Computed values

monoclinic Bi1 K1 Na11 Nb3 O16 (Cm) by r2SCANh => formation energy -2.18 eV/atom
tetragonal O2 Ru1 (I4/m) by r²SCAN => formation energy -1.05 eV/atom [experiment: O2 Ru1 (P42/mnm): formation enthalpy -305 kJ/mol]
Hg4P2Se3 (P2221) by r²SCAN => formation energy -0.13 eV/atom
triclinic Cs1 Rb1 Si1 Te3 (P-1) by GGA-PBEsol => formation energy -0.65 eV/atom
ThCr2Si2-type SmCo2Si2 by r²SCAN => formation energy -0.73 eV/atom
2H-TaSe2 (P63/mmc) by r²SCAN => formation energy -0.94 eV/atom
monoclinic C5 Nb3 P6 Ta7 (P2/m) by r²SCAN => formation energy -0.79 eV/atom
rhombohedral Ca1 Mg1 S2 (R-3m) by r2SCAN+rVV10 => formation energy -2.07 eV/atom
tetragonal Al4 Ga14 Li4 Rb1 Ti16 (P4/mmm) by r2SCAN+rVV10 => formation energy -0.45 eV/atom
monoclinic In2 Mg1 P4 S12 (P2) by r2SCAN+rVV10 => formation energy -0.60 eV/atom
orthorhombic Al2 Ge1 Si1 Ta2 (Amm2) by r²SCAN => formation energy -0.26 eV/atom
orthorhombic Cr5 O24 Sc4 W1 (Cmm2) by r²SCAN => formation energy -2.42 eV/atom
Cs2Cd3S5 (C2) by r2SCANh => formation energy -0.92 eV/atom
tetragonal Ag1 Cu1 Ga1 In1 Se4 (I-4) by r2SCAN+rVV10 => formation energy -0.52 eV/atom
orthorhombic As1 Ir1 Si1 (Pmn2$_{1}$) by r²SCAN => formation energy -0.51 eV/atom
triclinic Ca$_{8}$(OH)$_{14}$Te·H$_{2}$O (P1) by r2SCAN+rVV10 => formation energy -1.94 eV/atom
ZnTiV2O8 (C2/m) by HSE => formation energy -2.44 eV/atom
tetragonal Cs2 Cu6 S5 (I4/mmm) by r²SCAN => formation energy -0.60 eV/atom
tetragonal Ni6 Sn1 Te2 (I4mm) by GGA-PBEsol => formation energy -0.21 eV/atom
triclinic Cu1 Li1 O2 (P-1), spin-unpolarized by r2SCAN+U+rVV10 => formation energy -1.22 eV/atom
orthorhombic C1 Li1 N3 Ti3 (Pmmm) by r²SCAN => formation energy -1.42 eV/atom
orthorhombic Ba1 Bi2 Se4 (Imma) by r²SCAN => formation energy -0.94 eV/atom
triclinic B1 Bi3 Ge5 O18 Te1 (P1) by r2SCANh => formation energy -1.65 eV/atom
triclinic Cd1 I2 Se3 (P-1) by r²SCAN => formation energy -0.31 eV/atom
Hf2TlN (P63/mmc) by r2SCAN+rVV10 => formation energy -1.06 eV/atom
cubic Al2 Co1 Fe1 (Fm-3m), spin-unpolarized by r²SCAN => formation energy -0.33 eV/atom
triclinic K12 Pb1 S30 Ti11 (P1) by r2SCANh => formation energy -1.50 eV/atom
monoclinic Ac1 La1 O4 (C2/m) by r2SCAN+rVV10 => formation energy -3.17 eV/atom
monoclinic Ga1 Hf1 Sc2 Se6 (C2/m) by r2SCAN+rVV10 => formation energy -1.50 eV/atom
rhombohedral N13 Nb14 Pt2 (R3m) by r²SCAN => formation energy -1.23 eV/atom
orthorhombic Al1 Ru1 Ti2 (Pmma) by GGA-PBEsol => formation energy -0.50 eV/atom
monoclinic Ni5 Sb5 Ta3 (C2) by r²SCAN => formation energy -0.32 eV/atom